DFT results

tetragonal Co3Pd2 (I4/mmm)
functional: MACE-MPA-0 (machine-learned potential)
lowest Γ-point phonon frequency excluding acoustic modes (imaginary reported as negative): 91.36 cm⁻¹

rhombohedral CrMnTe2 (R3m)
functional: MACE-MPA-0 (machine-learned potential)
lowest Γ-point phonon frequency excluding acoustic modes (imaginary reported as negative): 32.32 cm⁻¹

monoclinic LiScTe4 (P21/c)
functional: PET-OMAD-S (machine-learned potential)
lowest Γ-point phonon frequency excluding acoustic modes (imaginary reported as negative): 23.04 cm⁻¹

Mn2FeNi (P4/mmm)
functional: DFT (PBEsol)
lowest Γ-point phonon frequency excluding acoustic modes (imaginary reported as negative): 202.4 cm⁻¹

monoclinic BiSbSTe2 (Cm)
functional: DFT (PBEsol)
lowest Γ-point phonon frequency excluding acoustic modes (imaginary reported as negative): 35.48 cm⁻¹

monoclinic MgGeO3 (C2/m)
functional: DFT (PBEsol)
lowest Γ-point phonon frequency excluding acoustic modes (imaginary reported as negative): 134.2 cm⁻¹
average high-frequency dielectric constant: 3.700
n_avg (long-wavelength limit, mean over directions): 1.923
measured: MgGeO3 (phase not stated): refractive index = 1.755 (at 589 nm, middle principal value)

monoclinic Hg2As3I (C2/c)
functional: DFT (PBEsol)
lowest Γ-point phonon frequency excluding acoustic modes (imaginary reported as negative): 23.86 cm⁻¹

rhombohedral ZrSiC2 (R3m)
functional: DFT (PBEsol)
lowest Γ-point phonon frequency excluding acoustic modes (imaginary reported as negative): 128.5 cm⁻¹

monoclinic ordered WSe1.5Te0.5 (C2/m)
functional: MACE-MPA-0+D3(BJ) (machine-learned potential)
lowest Γ-point phonon frequency excluding acoustic modes (imaginary reported as negative): 19.11 cm⁻¹

Sb4SSe2Te3 (Cm)
functional: PET-OMat-S+D3(BJ) (machine-learned potential)
lowest Γ-point phonon frequency excluding acoustic modes (imaginary reported as negative): 36.68 cm⁻¹

monoclinic ordered W0.5Mo0.5Si2 (C2/m)
functional: PET-OMat-S (machine-learned potential)
lowest Γ-point phonon frequency excluding acoustic modes (imaginary reported as negative): 153.8 cm⁻¹

InGaSe2 (P-3m1)
functional: MACE-MPA-0+D3(BJ) (machine-learned potential)
lowest Γ-point phonon frequency excluding acoustic modes (imaginary reported as negative): 20.52 cm⁻¹